DFT results

Compound  Symmetry  Functional  net spin moment [μB per atom]
FeNi₂Cu  R3̄m  DFT-r2SCAN  0.00
CoIr₇  Fm3̄m  DFT-r2SCAN  0.42